When an O atom (bonded to 1 In, 1 Ga and 2 Zn at 1.81 to 2.58 Å) in InGaZnO₄ in the amorphous state (pristine, quenched model 3) is calculated with LAK on r2SCAN geometries (remark: such values missed their lab check; a learned potential made the glass), the ¹⁷O NMR quadrupolar coupling parameter C_Q is -3.17 MHz.